{"formula": "tetragonal PZT 50/50 (Pb2ZrTiO6)", "sg": "P4/mmm", "xc": "WC", "remark": "doubtful", "average electron effective mass [m0]": 0.75}
{"formula": "AlCl3", "sg": "C2/m", "case": "-2.4% biaxial strain in the (001) plane", "xc": "DFT-LDA", "average electron effective mass [m0]": 0.90}